Calculated properties

Calculations on CsOH (Pnma) with r2SCAN+rVV10 yield a ρ_calc of 4.66 g/cc, a formation energy with respect to competing phases of -152 meV per atom and a cohesive energy of 3.45 eV atom⁻¹.
With r²SCAN, we obtain for Mn2SnOF4 (Imm2) a volume of 14 Å^3/atom.
With r²SCAN, we obtain for BaSrScAlTe5 (Cmc21) a magnetization M of 0.0 Bohr magnetons per atom.
With r²SCAN, we obtain for Eu₂BeH₆ (C2, no. 5) a volume of 12 Å^3/atom.